Relaxed structures from a DFT study of these cases:
- a regular C-C bond with added NH near the interface of SiO2 on the polar faces of 4H-SiC (model 4)
- a regular C-C bond near the interface of SiO2 on the polar faces of 4H-SiC (model 4)

They can include metastable forms and reference structures, such as a clean host or a free molecule. Learned potentials proposed many of the starting structures, and made any amorphous part.

A periodic cell (C92H9NO62Si118, charge +2), relaxed in r2SCAN:
282
Lattice="11.0972 0 0 -0.4268 11.089 0 -0.2095 -0.4619 25.8273" pbc="T T T"
C 8.881 4.125 0.64
C 10.208 9.216 0.553
C 1.639 0.396 0.707
C 9.734 1.126 0.717
C 6.71 1.921 0.686
C 0.757 3.332 0.709
C 7.172 9.966 0.68
C 4.176 10.67 0.738
C 3.765 2.578 0.826
C 5.918 4.719 0.806
C 2.943 5.538 0.775
C -0.047 6.282 0.761
C 8.043 7.035 0.788
C 5.068 7.74 0.822
C 2.178 8.565 0.761
Si 6.311 0.156 1.246
Si 8.916 10.462 1.249
Si 0.347 1.611 1.337
Si 8.448 2.376 1.289
Si 2.475 3.821 1.346
Si 10.59 4.572 1.334
Si 1.677 6.792 1.296
Si 9.766 7.524 1.303
Si 0.799 9.751 1.303
Si 3.344 0.845 1.367
Si 7.625 5.307 1.364
Si 4.642 6.01 1.353
Si 6.768 8.242 1.374
Si 5.442 3.06 1.508
Si 3.838 8.976 1.505
C 6.348 0.133 3.194
C 0.362 1.603 3.234
C 8.47 2.354 3.212
C 10.602 4.562 3.235
C 1.662 6.795 3.218
C 9.764 7.529 3.217
C 0.794 9.731 3.214
C 8.911 10.467 3.182
C 3.353 0.851 3.264
C 5.476 3.064 3.348
C 2.489 3.817 3.253
C 7.625 5.298 3.261
C 4.656 6.023 3.262
C 6.776 8.262 3.264
C 3.809 8.992 3.345
Si 9.749 1.109 3.832
Si -0.053 6.296 3.836
Si 10.183 9.245 3.84
Si 7.201 9.992 3.837
Si 1.641 0.367 3.857
Si 6.779 1.837 3.874
Si 3.758 2.578 3.9
Si 0.783 3.329 3.859
Si 8.904 4.066 3.863
Si 5.925 4.803 3.899
Si 2.932 5.547 3.852
Si 8.062 7.03 3.861
Si 5.085 7.749 3.901
Si 2.075 8.505 3.871
Si 4.228 10.732 3.883
C 9.753 1.109 5.747
C -0.057 6.289 5.741
C 10.183 9.25 5.745
C 7.2 9.993 5.749
C 1.646 0.371 5.758
C 6.78 1.843 5.776
C 3.775 2.582 5.787
C 0.788 3.325 5.757
C 8.908 4.061 5.763
C 5.927 4.805 5.785
C 2.931 5.548 5.752
C 8.057 7.026 5.759
C 5.076 7.763 5.784
C 2.071 8.509 5.764
C 4.222 10.731 5.777
Si 8.056 0.617 6.394
Si 5.071 1.357 6.402
Si 2.066 2.098 6.386
Si 10.185 2.83 6.387
Si 7.208 3.569 6.396
Si 4.211 4.312 6.377
Si 1.22 5.053 6.362
Si 9.335 5.789 6.372
Si 6.35 6.532 6.39
Si 3.359 7.275 6.374
Si 0.363 8.014 6.373
Si 8.476 8.757 6.37
Si 5.5 9.497 6.394
Si 2.508 10.236 6.382
Si 10.608 10.973 6.376
C -0.056 -0.109 8.288
C 8.054 0.621 8.311
C 5.073 1.353 8.316
C 2.073 2.106 8.292
C 10.19 2.829 8.311
C 7.211 3.57 8.309
C 4.217 4.306 8.275
C 1.224 5.052 8.263
C 9.329 5.787 8.277
C 6.339 6.536 8.284
C 3.361 7.276 8.271
C 0.362 8.014 8.28
C 8.471 8.758 8.276
C 5.497 9.502 8.311
C 2.51 10.237 8.289
Si 1.658 0.383 8.894
Si 9.756 1.103 8.933
Si 6.778 1.852 8.93
Si 3.786 2.583 8.883
Si 0.798 3.342 8.906
Si 8.921 4.068 8.923
Si 5.923 4.809 8.88
Si 2.937 5.544 8.852
Si -0.059 6.276 8.873
Si 8.044 7.026 8.876
Si 5.064 7.774 8.898
Si 2.08 8.505 8.876
Si 10.175 9.255 8.882
Si 7.207 9.989 8.928
Si 4.209 10.718 8.936
C 2.947 5.542 10.734
C 1.668 0.392 10.796
C 3.793 2.583 10.797
C 0.808 3.347 10.845
C 8.928 4.069 10.845
C 5.92 4.813 10.776
C -0.053 6.27 10.761
C 8.038 7.024 10.755
C 5.063 7.78 10.803
C 2.081 8.498 10.767
C 10.176 9.257 10.771
C 7.206 9.994 10.846
C 9.75 1.101 10.855
C 6.773 1.857 10.864
C 4.202 10.714 10.88
Si 1.658 6.76 11.337
Si 9.758 7.513 11.325
Si 0.797 9.738 11.344
Si 0.368 1.604 11.418
Si 5.48 3.11 11.377
Si 2.544 3.837 11.352
Si 7.627 5.303 11.399
Si 4.637 6.054 11.367
Si 6.781 8.262 11.423
Si 6.348 0.12 11.489
Si 3.361 0.88 11.461
Si 8.487 2.354 11.488
Si 10.629 4.587 11.495
Si 3.758 8.963 11.469
Si 8.914 10.451 11.511
C 9.746 7.476 13.148
C 4.623 6.042 13.246
C 1.68 6.691 13.186
C 0.796 9.711 13.187
C 0.359 1.589 13.283
C 2.703 3.741 13.314
C 7.597 5.282 13.291
C 6.789 8.246 13.322
C 6.326 0.109 13.399
C 8.448 2.358 13.417
C 5.311 3.108 13.353
C 3.314 0.718 13.514
C 10.669 4.581 13.528
C 3.732 8.883 13.455
C 8.924 10.412 13.564
C 3.902 3.014 13.712
Si 8.106 7.016 13.834
Si 1.528 0.26 13.896
Si 5.874 4.872 13.89
Si 2.955 5.573 13.878
Si 5.116 7.692 13.934
Si 1.88 8.392 13.948
Si 9.759 1.113 14.013
Si 6.741 1.84 14.024
Si 0.866 3.259 13.978
Si 8.868 4.105 14.043
Si -0.004 6.456 13.954
Si 10.317 9.053 13.958
Si 4.225 10.563 14.003
Si 7.152 9.928 14.082
N 3.602 1.88 14.544
H 4.363 1.619 15.186
H 2.786 2.055 15.15
C 0.37 7.983 15.172
O 8.423 6.966 15.444
O 1.386 0.346 15.543
O 5.663 4.902 15.51
O 2.81 5.436 15.49
O 5.374 7.488 15.548
O 10.011 1.287 15.645
O 6.86 1.926 15.644
O 1.01 2.933 15.608
O 4.275 10.607 15.643
O 8.588 4.339 15.656
O 6.784 9.834 15.705
Si 0.424 1.503 16.219
H 0.365 8.03 16.253
Si 8.451 5.736 16.514
Si 5.604 6.199 16.529
Si 5.485 10.16 16.664
Si 2.874 5.494 17.123
Si 6.704 1.843 17.266
O 7.033 6.004 17.31
O 9.784 5.726 17.4
O 5.438 2.801 17.544
O 1.42 6.087 17.51
O 4.284 6.26 17.464
O 6.281 0.332 17.581
O 0.559 1.453 17.789
O 4.886 9.154 17.79
O 3.176 4.087 17.856
O 7.99 2.071 18.218
Si -0.035 6.207 18.256
O -0.358 7.767 18.555
Si 4.431 3.411 18.659
O 10.471 10.378 19.138
Si 0.219 0.862 19.267
Si 4.571 9.602 19.346
O 3.933 -0.267 19.442
O 3.692 2.281 19.488
O 5.39 4.294 19.636
O 0.034 5.233 19.558
Si -0.033 8.949 19.62
O 10.1 1.788 19.812
Si 8.482 1.991 19.795
O 1.57 9.014 19.751
O 5.953 9.986 20.02
O 1.571 0.911 20.147
Si 3.192 0.949 20.21
O 2.219 6.472 20.218
O 4.007 8.354 20.207
O 7.913 3.401 20.391
Si 2.5 8.02 20.633
O 7.928 0.773 20.713
Si 1.069 5.45 20.774
Si 6.421 3.895 20.851
O 8.265 9.3 20.942
O 10.566 8.463 21.078
Si 7.063 10.352 21.097
O 1.809 4.152 21.402
O 5.788 2.589 21.555
O 8.542 6.754 21.705
O 3.653 1.061 21.764
Si 9.141 8.255 21.798
O 6.506 5.148 21.86
O 0.379 6.168 22.047
O 2.117 8.211 22.206
Si 4.575 2.155 22.514
O 6.551 10.087 22.611
Si 7.462 6.111 22.739
O 3.797 3.512 22.932
Si 2.451 4.369 22.899
Si 1.378 7.017 23.041
O 2.612 5.952 23.295
O 6.616 7.385 23.367
O 9.183 8.549 23.404
Si 6.237 8.952 23.735
O 5.214 1.543 23.877
O 8.213 5.18 23.876
O 4.63 9.045 23.943
O 7.657 2.553 24.043
O 2.961 -0.332 24.141
O 0.964 1.429 24.105
O 10.124 3.288 24.087
O 1.494 3.914 24.091
O -0.023 10.053 24.069
O 0.325 7.46 24.188
Si 10.368 8.677 24.514
Si 8.648 3.744 24.568
Si 1.46 0.007 24.674
Si 0.468 2.852 24.687
Si 6.275 2.281 24.856
Si 3.458 9.636 24.87
O 7.036 9.463 25.054
O 5.74 3.839 25.215
O 2.448 8.336 25.199
H 9.532 0.675 25.443
H 2.77 5.086 25.512
H -0.261 5.802 25.494
H 7.796 6.573 25.523
H 3.622 2.127 25.559
H 4.8 7.285 25.556

A periodic cell (C92H9NO62Si118, charge +1, net moment 1 μB), relaxed in r2SCAN:
282
Lattice="11.0972 0 0 -0.4268 11.089 0 -0.2095 -0.4619 25.8273" pbc="T T T"
C 8.885 4.123 0.64
C 10.212 9.217 0.551
C 1.644 0.395 0.705
C 9.738 1.126 0.713
C 6.713 1.92 0.684
C 0.762 3.332 0.706
C 7.175 9.968 0.676
C 4.179 10.668 0.736
C 3.769 2.578 0.824
C 5.921 4.719 0.806
C 2.946 5.537 0.774
C -0.044 6.282 0.757
C 8.046 7.035 0.785
C 5.07 7.739 0.82
C 2.181 8.563 0.759
Si 6.314 0.155 1.248
Si 8.919 10.461 1.249
Si 0.351 1.61 1.337
Si 8.451 2.375 1.291
Si 2.479 3.82 1.349
Si 10.594 4.571 1.335
Si 1.679 6.79 1.298
Si 9.769 7.522 1.302
Si 0.804 9.75 1.304
Si 3.348 0.844 1.368
Si 7.628 5.307 1.366
Si 4.644 6.009 1.356
Si 6.77 8.241 1.373
Si 5.445 3.06 1.51
Si 3.841 8.974 1.506
C 6.349 0.132 3.191
C 0.365 1.602 3.23
C 8.471 2.352 3.207
C 10.604 4.56 3.232
C 1.663 6.793 3.216
C 9.766 7.527 3.213
C 0.796 9.729 3.211
C 8.912 10.464 3.177
C 3.355 0.85 3.261
C 5.477 3.064 3.345
C 2.491 3.816 3.252
C 7.625 5.297 3.258
C 4.656 6.021 3.261
C 6.776 8.259 3.26
C 3.81 8.99 3.343
Si 9.751 1.107 3.83
Si -0.052 6.294 3.839
Si 10.184 9.242 3.84
Si 7.202 9.989 3.837
Si 1.643 0.366 3.858
Si 6.78 1.836 3.876
Si 3.76 2.577 3.903
Si 0.784 3.327 3.861
Si 8.905 4.065 3.864
Si 5.925 4.802 3.903
Si 2.932 5.545 3.857
Si 8.062 7.028 3.863
Si 5.085 7.747 3.906
Si 2.077 8.501 3.876
Si 4.229 10.73 3.886
C 9.752 1.106 5.734
C -0.057 6.286 5.739
C 10.184 9.245 5.738
C 7.199 9.987 5.741
C 1.647 0.369 5.753
C 6.779 1.84 5.769
C 3.776 2.581 5.782
C 0.788 3.323 5.753
C 8.906 4.059 5.756
C 5.925 4.804 5.782
C 2.93 5.545 5.751
C 8.056 7.023 5.756
C 5.072 7.758 5.785
C 2.073 8.504 5.764
C 4.222 10.728 5.774
Si 8.056 0.611 6.388
Si 5.07 1.355 6.405
Si 2.068 2.098 6.39
Si 10.181 2.826 6.385
Si 7.206 3.567 6.397
Si 4.21 4.311 6.385
Si 1.22 5.05 6.369
Si 9.334 5.787 6.375
Si 6.349 6.53 6.398
Si 3.357 7.267 6.388
Si 0.364 8.011 6.377
Si 8.476 8.754 6.371
Si 5.498 9.491 6.398
Si 2.508 10.231 6.386
Si 10.607 10.97 6.37
C -0.061 -0.113 8.269
C 8.054 0.61 8.289
C 5.072 1.351 8.309
C 2.076 2.106 8.287
C 10.182 2.824 8.296
C 7.207 3.568 8.299
C 4.216 4.306 8.274
C 1.221 5.047 8.264
C 9.329 5.786 8.274
C 6.337 6.533 8.285
C 3.355 7.262 8.286
C 0.362 8.012 8.278
C 8.471 8.755 8.271
C 5.492 9.492 8.309
C 2.508 10.23 8.286
Si 1.65 0.381 8.883
Si 9.75 1.097 8.921
Si 6.785 1.843 8.921
Si 3.793 2.588 8.899
Si 0.788 3.334 8.907
Si 8.914 4.064 8.921
Si 5.92 4.805 8.894
Si 2.93 5.525 8.885
Si -0.058 6.274 8.88
Si 8.043 7.024 8.88
Si 5.057 7.766 8.916
Si 2.079 8.499 8.892
Si 10.176 9.256 8.881
Si 7.204 9.984 8.926
Si 4.208 10.716 8.936
C 1.652 0.393 10.761
C 9.741 1.09 10.833
C 6.793 1.841 10.816
C 3.808 2.585 10.799
C 0.784 3.336 10.816
C 8.918 4.07 10.835
C 5.918 4.809 10.776
C 2.932 5.502 10.772
C -0.052 6.274 10.762
C 8.037 7.028 10.753
C 5.048 7.767 10.821
C 2.078 8.492 10.78
C 10.179 9.261 10.765
C 7.198 9.986 10.836
C 4.199 10.716 10.866
Si 9.759 7.52 11.322
Si 0.8 9.75 11.348
Si 3.344 0.89 11.42
Si 0.35 1.6 11.4
Si 5.524 3.083 11.418
Si 2.51 3.769 11.414
Si 7.619 5.309 11.405
Si 4.625 6.026 11.397
Si 1.663 6.746 11.366
Si 6.77 8.258 11.425
Si 6.349 0.133 11.475
Si 8.492 2.347 11.478
Si 10.618 4.588 11.48
Si 3.754 8.98 11.484
Si 8.904 10.447 11.502
C 9.762 7.519 13.141
C 1.704 6.679 13.22
C 0.825 9.771 13.196
C 0.325 1.594 13.266
C 5.736 3.144 13.272
C 2.55 3.619 13.35
C 7.615 5.334 13.291
C 4.6 6.02 13.277
C 6.772 8.251 13.321
C 6.337 0.147 13.384
C 3.304 1.01 13.359
C 8.523 2.359 13.41
C 10.629 4.625 13.494
C 3.728 8.989 13.477
C 8.903 10.407 13.54
Si 8.12 7.049 13.825
Si 1.573 0.36 13.87
C 3.27 2.409 13.941
Si 5.898 4.853 13.908
Si 2.936 5.451 13.904
Si -0.003 6.484 13.946
Si 5.084 7.715 13.938
Si 1.896 8.419 13.949
Si 10.332 9.096 13.947
Si 9.771 1.086 14.003
Si 6.83 1.86 14.023
Si 0.743 3.278 13.976
Si 8.862 4.133 14.021
Si 4.186 10.762 13.986
Si 7.119 9.94 14.061
N 3.644 2.495 15.199
C 0.37 8.017 15.166
O 8.439 7.005 15.441
O 1.455 0.434 15.517
O 5.673 4.925 15.536
O 2.84 5.385 15.539
O 10.019 1.168 15.643
O 0.787 3.016 15.614
O 8.596 4.369 15.644
O 5.358 7.516 15.554
O 4.236 10.755 15.637
H 3.979 1.678 15.699
O 6.959 1.923 15.654
H 3.572 3.359 15.716
O 6.729 9.866 15.684
Si 0.418 1.521 16.195
H 0.366 8.071 16.248
Si 8.463 5.767 16.496
Si 5.618 6.232 16.527
Si 5.44 10.233 16.632
Si 2.901 5.534 17.157
Si 6.748 1.861 17.255
O 7.053 6.048 17.308
O 9.796 5.749 17.392
O 1.445 6.13 17.534
O 4.309 6.3 17.491
O 6.271 0.368 17.59
O 5.505 2.85 17.565
O 4.835 9.211 17.75
O 0.558 1.456 17.774
O 3.218 4.12 17.885
O 8.027 2.066 18.229
Si -0.027 6.225 18.249
O -0.364 7.777 18.578
Si 4.481 3.437 18.672
O 10.486 10.392 19.151
Si 0.234 0.88 19.251
Si 4.572 9.623 19.319
O 3.938 -0.251 19.461
O 3.74 2.296 19.488
O 0.054 5.243 19.549
Si -0.025 8.963 19.63
O 5.417 4.321 19.667
O 1.579 9.017 19.75
O 10.121 1.794 19.832
Si 8.503 1.988 19.801
O 5.968 9.982 19.986
O 1.588 0.944 20.131
Si 3.205 0.976 20.208
O 2.248 6.475 20.221
O 4.021 8.368 20.184
O 7.933 3.394 20.411
Si 2.52 8.028 20.623
O 7.941 0.766 20.716
Si 1.088 5.459 20.763
Si 6.447 3.898 20.87
O 8.265 9.288 20.933
O 10.581 8.491 21.098
Si 7.065 10.345 21.078
O 1.823 4.16 21.399
O 5.8 2.597 21.573
O 8.568 6.757 21.718
O 3.648 1.088 21.768
Si 9.152 8.264 21.802
O 6.533 5.148 21.882
O 0.396 6.181 22.033
O 2.139 8.219 22.2
Si 4.579 2.169 22.523
O 6.544 10.077 22.591
Si 7.487 6.115 22.752
O 3.803 3.526 22.946
Si 2.455 4.379 22.901
Si 1.389 7.03 23.033
O 2.617 5.961 23.297
O 6.632 7.386 23.374
O 9.182 8.566 23.407
Si 6.243 8.954 23.73
O 5.213 1.546 23.882
O 8.239 5.184 23.887
O 4.636 9.039 23.942
O 7.658 2.557 24.041
O 2.968 -0.337 24.137
O 0.989 1.436 24.102
O 10.126 3.27 24.086
O 1.484 3.928 24.082
O -0.02 10.063 24.069
O 0.327 7.471 24.174
Si 10.372 8.685 24.513
Si 8.656 3.74 24.573
Si 1.47 0.01 24.675
Si 0.475 2.852 24.686
Si 6.279 2.282 24.859
Si 3.464 9.632 24.87
O 7.036 9.477 25.047
O 5.745 3.842 25.215
O 2.451 8.334 25.196
H 9.535 0.675 25.44
H 2.773 5.085 25.511
H -0.257 5.802 25.489
H 7.798 6.572 25.521
H 3.625 2.128 25.558
H 4.8 7.282 25.554

A periodic cell (C92H9NO62Si118), relaxed in r2SCAN:
282
Lattice="11.0972 0 0 -0.4268 11.089 0 -0.2095 -0.4619 25.8273" pbc="T T T"
C 8.886 4.117 0.643
C 10.212 9.212 0.551
C 1.646 0.39 0.705
C 9.738 1.12 0.714
C 6.713 1.914 0.683
C 0.763 3.326 0.706
C 7.176 9.961 0.684
C 4.181 10.662 0.737
C 3.769 2.572 0.824
C 5.921 4.713 0.807
C 2.947 5.531 0.773
C -0.044 6.276 0.757
C 8.045 7.029 0.787
C 5.071 7.734 0.822
C 2.182 8.557 0.76
Si 6.315 0.149 1.253
Si 0.351 1.605 1.339
Si 8.451 2.369 1.295
Si 10.595 4.566 1.338
Si 1.68 6.785 1.3
Si 9.769 7.518 1.305
Si 0.804 9.744 1.306
Si 8.92 10.456 1.256
Si 3.349 0.839 1.371
Si 2.479 3.814 1.351
Si 7.628 5.301 1.369
Si 4.645 6.004 1.359
Si 6.771 8.235 1.38
Si 5.446 3.054 1.512
Si 3.842 8.968 1.51
C 6.35 0.127 3.192
C 0.364 1.597 3.229
C 8.471 2.347 3.208
C 10.603 4.556 3.232
C 1.663 6.788 3.215
C 9.765 7.522 3.213
C 0.796 9.723 3.21
C 8.913 10.46 3.179
C 3.355 0.844 3.261
C 5.478 3.058 3.345
C 2.491 3.811 3.251
C 7.625 5.292 3.259
C 4.656 6.016 3.26
C 6.776 8.255 3.263
C 3.81 8.984 3.343
Si 9.751 1.103 3.837
Si -0.053 6.289 3.843
Si 10.184 9.237 3.845
Si 7.203 9.984 3.844
Si 1.642 0.361 3.862
Si 6.78 1.831 3.882
Si 3.76 2.572 3.906
Si 0.783 3.323 3.865
Si 8.904 4.06 3.869
Si 5.925 4.797 3.907
Si 2.932 5.54 3.86
Si 8.062 7.023 3.869
Si 5.085 7.741 3.911
Si 2.076 8.497 3.879
Si 4.229 10.725 3.89
C 9.751 1.103 5.738
C 2.929 5.542 5.748
C -0.058 6.282 5.737
C 10.182 9.242 5.739
C 7.2 9.984 5.743
C 1.645 0.364 5.751
C 6.779 1.836 5.77
C 3.775 2.576 5.779
C 0.785 3.32 5.75
C 8.905 4.055 5.758
C 5.925 4.798 5.781
C 8.055 7.019 5.758
C 5.074 7.753 5.783
C 2.071 8.501 5.76
C 4.223 10.723 5.772
Si 8.055 0.609 6.4
Si 5.07 1.351 6.41
Si 2.065 2.094 6.391
Si 10.181 2.823 6.393
Si 7.205 3.562 6.406
Si 4.209 4.307 6.388
Si 1.219 5.046 6.372
Si 9.333 5.782 6.382
Si 6.348 6.523 6.405
Si 3.357 7.265 6.389
Si 0.362 8.008 6.381
Si 8.476 8.749 6.38
Si 5.499 9.487 6.402
Si 2.507 10.228 6.388
Si 10.605 10.966 6.378
C -0.063 -0.116 8.273
C 8.051 0.61 8.299
C 5.07 1.348 8.304
C 2.069 2.103 8.277
C 10.181 2.822 8.298
C 7.205 3.563 8.304
C 4.213 4.303 8.268
C 1.219 5.046 8.258
C 9.327 5.781 8.274
C 6.335 6.523 8.288
C 3.355 7.264 8.276
C 0.36 8.009 8.275
C 8.47 8.749 8.276
C 5.497 9.487 8.302
C 2.507 10.23 8.28
Si 1.651 0.38 8.89
Si 9.75 1.097 8.936
Si 6.776 1.841 8.94
Si 3.782 2.583 8.897
Si 0.79 3.334 8.916
Si 8.914 4.06 8.931
Si 5.914 4.793 8.907
Si 2.93 5.527 8.881
Si -0.06 6.271 8.884
Si 8.04 7.017 8.89
Si 5.058 7.762 8.916
Si 2.077 8.5 8.891
Si 10.176 9.252 8.893
Si 7.204 9.981 8.936
Si 4.212 10.711 8.936
C 2.933 5.513 10.749
C 1.655 0.393 10.76
C 9.742 1.093 10.844
C 6.775 1.844 10.838
C 3.786 2.578 10.769
C 0.788 3.342 10.814
C 8.917 4.066 10.837
C 5.907 4.788 10.79
C -0.056 6.271 10.757
C 8.033 7.017 10.76
C 5.053 7.765 10.81
C 2.075 8.496 10.768
C 10.18 9.258 10.772
C 7.202 9.984 10.841
C 4.208 10.705 10.843
Si 9.757 7.514 11.329
Si 3.36 0.879 11.428
Si 0.361 1.609 11.411
Si 5.467 3.062 11.438
Si 2.519 3.787 11.428
Si 7.609 5.29 11.413
Si 4.621 6.028 11.393
Si 1.662 6.75 11.354
Si 6.771 8.255 11.432
Si 0.805 9.756 11.358
Si 6.345 0.123 11.49
Si 8.478 2.347 11.49
Si 10.622 4.584 11.493
Si 3.755 8.975 11.476
Si 8.908 10.448 11.516
C 9.751 7.513 13.147
C 1.695 6.698 13.197
C 0.845 9.805 13.203
C 3.398 1.018 13.34
C 0.342 1.615 13.27
C 5.323 3.017 13.347
C 2.628 3.67 13.335
C 7.57 5.28 13.298
C 4.6 6.032 13.265
C 6.777 8.249 13.325
C 6.341 0.125 13.398
C 8.46 2.361 13.412
C 3.733 8.97 13.44
C 10.646 4.61 13.499
C 8.915 10.416 13.544
C 3.819 2.533 13.83
Si 8.099 7.021 13.823
Si 1.658 0.424 13.863
Si 5.818 4.784 13.885
Si 2.931 5.463 13.876
Si 0.001 6.481 13.938
Si 5.084 7.712 13.927
Si 1.904 8.428 13.928
Si 10.347 9.107 13.943
Si 9.768 1.11 13.998
Si 6.728 1.865 14.029
Si 0.853 3.29 13.965
Si 8.863 4.114 14.023
Si 4.181 10.743 13.983
Si 7.133 9.943 14.076
N 3.963 2.409 15.249
C 0.382 8.017 15.155
O 8.429 6.987 15.437
O 1.483 0.466 15.518
O 5.652 4.909 15.522
O 2.819 5.457 15.514
O 5.362 7.51 15.546
O 10.027 1.202 15.636
O 0.845 3.027 15.615
O 8.61 4.358 15.65
O 4.212 10.55 15.616
O 6.98 1.943 15.653
H 3.132 2.077 15.718
H 4.292 3.255 15.69
O 6.767 9.874 15.709
Si 0.431 1.542 16.177
H 0.386 8.074 16.237
Si 8.455 5.752 16.493
Si 5.608 6.219 16.509
Si 5.431 10.193 16.62
Si 2.897 5.514 17.124
Si 6.725 1.85 17.241
O 7.041 6.027 17.298
O 9.78 5.754 17.408
O 1.443 6.109 17.542
O 4.306 6.279 17.482
O 6.162 0.383 17.551
O 5.598 2.935 17.635
O 0.552 1.463 17.763
O 4.897 9.172 17.786
O 3.212 4.114 17.886
O 8.027 1.957 18.22
Si -0.027 6.223 18.241
O -0.351 7.779 18.578
Si 4.484 3.459 18.675
Si 0.236 0.89 19.236
O 10.494 10.397 19.155
Si 4.584 9.624 19.325
O 3.923 -0.27 19.447
O 3.77 2.281 19.468
O 0.048 5.253 19.557
Si -0.018 8.965 19.626
O 5.355 4.355 19.727
O 10.123 1.8 19.827
Si 8.5 1.966 19.784
O 1.585 9.019 19.765
O 5.951 10.041 20.021
O 1.593 0.958 20.117
Si 3.212 0.973 20.184
O 2.256 6.481 20.234
O 4.035 8.378 20.212
O 7.902 3.382 20.357
Si 2.531 8.033 20.633
O 7.979 0.769 20.761
Si 1.09 5.465 20.759
Si 6.434 3.894 20.863
O 8.243 9.266 20.934
O 10.577 8.497 21.095
Si 7.071 10.354 21.098
O 1.82 4.163 21.397
O 5.81 2.59 21.584
O 8.582 6.747 21.727
O 3.652 1.082 21.751
Si 9.152 8.26 21.799
O 6.554 5.129 21.895
O 0.399 6.182 22.037
O 2.144 8.22 22.212
Si 4.578 2.16 22.515
O 6.56 10.077 22.614
Si 7.5 6.105 22.757
O 3.796 3.513 22.945
Si 2.453 4.374 22.896
Si 1.393 7.028 23.036
O 2.619 5.955 23.301
O 6.641 7.377 23.377
O 9.184 8.566 23.405
Si 6.252 8.944 23.737
O 5.208 1.54 23.881
O 8.252 5.18 23.898
O 4.643 9.03 23.947
O 7.656 2.553 24.044
O 2.972 -0.346 24.138
O 1 1.432 24.104
O 10.125 3.251 24.089
O 1.477 3.926 24.078
O -0.018 10.06 24.07
O 0.329 7.468 24.177
Si 10.373 8.682 24.514
Si 8.658 3.73 24.579
Si 1.475 0.004 24.676
Si 0.477 2.846 24.687
Si 6.274 2.276 24.857
Si 3.469 9.624 24.872
O 7.043 9.461 25.057
O 5.742 3.836 25.214
O 2.455 8.327 25.196
H 9.534 0.668 25.442
H 2.774 5.079 25.51
H -0.258 5.797 25.489
H 7.796 6.569 25.524
H 3.625 2.122 25.558
H 4.804 7.277 25.556
